Calculated properties

non-crystalline Y₂Si₂O₇, reaction Y-O + H2O → Y-OH + H-O of one molecule with one Y-O bond, one typical site: 2.19 Å bond, attacked Y with 7 O neighbors, leaving O with 1 Si and 2 Y neighbors, angles to the bond 108° and 141°
functional: r2SCAN on r2SCAN+rVV10 geometries
remark: the same calculation in r2SCAN+rVV10 missed its lab check on reaction energies; a learned potential made the glass; other bonds change too; the search is unsure in glasses with a metal; the attacked bond doesn't fully break
E(product) − E(empty glass) − E(free molecule): 0.47 eV

reaction Ti(CH3C(CH3)O)* → Ti* + CH3C(CH3)O* on Si-terminated C49-TiSi2(021) (axes a < c < b)
functional: RPBE//rev-vdW-DF2
remark: this method puts whole depositions too far uphill; the surface itself rearranges
reaction energy for separately adsorbed reactants and products: 0.95 eV

H loss from adsorbed Mo(NH₂)Cl₄ to give Mo(NH)Cl₄* and H* on β-Mo₂N(001) with Mo/N termination
functional: rev-vdW-DF2
remark: this method puts whole depositions too far uphill
reaction energy for separately adsorbed reactants and products: 0.02 eV

the reaction CoHCl* → CoCl* + H* on Al/Co-terminated CoAl(110)
functional: RPBE//rev-vdW-DF2
remark: this method puts whole depositions too far uphill; the program warned about an electronic state
reaction energy for separately adsorbed reactants and products: -0.34 eV

otherwise clean Si(001)-2×1 with in-plane strain ε∥ = +3.0%, reaction H* + H* → H2(g) (recombinative desorption) at neighbouring atoms of two dimers in one row (Si-H and Si-H), 2.51 nm² slab cell
functional: HSE06-D3(BJ)//r2SCAN+rVV10
remark: not checked against measurements; a bare dimer is flat rather than buckled in some state; on this stretched face a flat dimer may be lower
reaction energy to the separated products: 1.99 eV
pre-desorption reaction energy (to adsorbed products): 1.98 eV
ΔE_des of the gaseous product: 0.01 eV

reaction Al(dmap)I* → Al(dmap)* + I* on Al-terminated θ-CuAl2(001), dmap: 1-dimethylamino-2-propoxide
functional: r2SCAN+rVV10//rev-vdW-DF2
remark: this method puts whole depositions too far uphill
reaction energy for separately adsorbed reactants and products: 0.21 eV

the reaction NH2NH* → NH2* + NH* on N-terminated ε-TaN(10-11)
functional: optB88-vdW//rev-vdW-DF2
remark: not checked against measurements
reaction energy for separately adsorbed reactants and products: -3.05 eV

amorphous Al₂O₃ surface with an OH density of 7.2 nm⁻², reaction AsH3 → AsH2* + H* (with the H going to the surface's O), lateral cell area: 1.11 nm²
functional: r2SCAN+rVV10
remark: not checked against measurements; one patch of a glass that a learned potential made; the slab has a lower form
reaction energy to the adsorbed products relative to the separated reactants (annealed surface): -0.05 eV